Calculated properties

crystal; symmetry; system; functional; formation energy per atom [eV atom⁻¹]; experiment
Ni3Co2B4; Immm, No. 71; -; DFT-r2SCAN; -0.17; -
CsB(OH)4·2H2O; Cc; -; DFT-r2SCAN; -1.43; -
UO3; Cmcm, No. 63; -; r2SCAN+rVV10; -3.14; UO3 (phase not stated): formation enthalpy = -302 kcal/mol (298 K)
TaBr2F2; Cmmm, No. 65; -; rev-vdW-DF2; -2.00; -
NbTi2Sc2C2N3; R-3m, No. 166; -; DFT-PBEsol; -1.54; -
MgRu2Sb; Fm-3m; -; DFT-r2SCAN; -0.23; -
AuTlO2; I-42d, No. 122; -; DFT-PBEsol; -0.05; -
hexagonal Pd2Si; -; -; DFT-r2SCAN; -0.68; formation enthalpy = -240 kJ/mol (298 K)
CdI2-type MgI2; -; -; r2SCAN+rVV10; -1.22; formation enthalpy = -86 kcal/mol (298 K)
Li3Ge2Cl7; P1, No. 1; -; r2SCAN+rVV10; -1.52; -
SnAgCsF6; P312, No. 149; -; DFT-r2SCAN; -2.52; -
Cr2TbKO8; P212121, No. 19; -; DFT-r2SCAN; -2.43; -
InCdLa; P63mc, No. 186; -; DFT-r2SCAN; -0.63; -
YC2H; Cmcm, No. 63; -; DFT-r2SCAN; -0.12; -
NH3OF4; P1, No. 1; NM calculation; r2SCAN+rVV10; -1.30; -
InTi2N MAX phase; -; -; DFT-r2SCAN; -1.20; -
CuGaSeS; Pmm2; -; DFT-HSE06; -0.66; -
RbB2F7; P2/c, No. 13; -; r2SCAN+rVV10; -3.16; -
Cu2CaS2; P-3m1, No. 164; -; r2SCAN+rVV10; -1.11; -
CaRa2Cl6; Immm, No. 71; -; r2SCAN+rVV10; -2.86; -
PtTc3Zr4; Im-3m, No. 229; -; DFT-r2SCAN; -0.63; -
TlCuHfSe3; Cmcm; -; DFT-r2SCAN; -1.00; -
Au3Li; I4/mmm, No. 139; -; DFT-r2SCAN; -0.36; -
rutile PdO2; -; -; DFT-r2SCAN; -0.40; -
IrBa2C2; P-3m1, No. 164; -; DFT-PBE; -0.19; -
Rh3Ru3Ge8; C2, No. 5; -; DFT-r2SCAN; -0.39; -
Rh4Tc; R-3m, No. 166; -; DFT-r2SCAN; -0.04; -
MgPd2Tl; Fm-3m; -; DFT-r2SCAN; -0.45; -
MoLi4B4; P-3m1, No. 164; -; DFT-r2SCAN; -0.25; -
Zn2PoO3Cl2; P21/m, No. 11; -; r2SCAN+rVV10; -1.35; -
Nb2BiLaO8; C2, No. 5; -; r2SCAN+rVV10; -2.85; -
ThSbAs; P4/nmm, No. 129; -; r2SCAN+rVV10; -1.17; -